Computed values

Pnma YScO3(100) on Fd-3m Si(110); r2SCAN+rVV10; work of separation 1.53 J/m²; shortest distance across 1.73 Å; interface dipole -2.77 eV
SrTi$_{0.5}$Sn$_{0.5}$O$_{3}$/KSb$_{0.5}$Nb$_{0.5}$O$_{3}$ interface, strained to SrTiO$_{3}$ (001); a dielectric-dependent hybrid+SOC; hole barrier from the first layer into the second 0.150 eV; calculated first layer's gap 5.305 eV; calculated second layer's gap 4.954 eV